Simulation summary

Compound & Space group & Case & Method & E$_{vac}$ − E$_F$ [eV] \\
\hline
NiRhCuAl & Pmm2 & (110) slab, slab thickness = 8.6 Å & r2SCAN & 4.93 \\